Within DFT-r2SCAN, In2AcCa (space group Fm-3m) is found to have a bulk modulus of 41 GPa. hexagonal GaInO3 was studied in DFT-HSE06, where its calculated Eg^dir equals 3.54 eV, its calculated band gap in the presence of spin-orbit coupling equals 3.31 eV, its calculated density equals 6.73 g/cm^3 and its signed distance to the hull of all other phases (positive above) equals 10 meV/atom. In experiments on GaInO3 (β-Ga2O3 type, C2/m), the band gap is 3.3 eV (approximate). Within r2SCAN+rVV10, the (101) surface of ZrSrSe3 (space group Pnma) is found to have a surface energy σ of 0.5 J m⁻². Within the study of doping limits (r2SCAN+rVV10, against HSE06's band edges), AgGaTe2 (space group I-42d) is found to have an n-type doping limit (E_CBM − EF) of 0.53 eV, a p-type pinning energy relative to the VBM of -0.29 eV and a lower of the n-type and p-type doping limits of -0.29 eV. Within r2SCAN+rVV10, RhW5Ta6 (space group Immm) is found to have a calculated electronic band gap of 0.0 eV. Within DFT-r2SCAN, the (10-17) surface of Pb2SbCl (space group R-3m) is found to have a surface energy σ of 0.2 J m⁻². CrRh3 (space group Pm-3m) was studied in DFT-r2SCAN, where its formation energy equals -0.2 eV per atom. Within DFT (LDA), Sn2CuCoSc2 (space group P3m1) is found to have a formation energy of -0.6 eV per atom.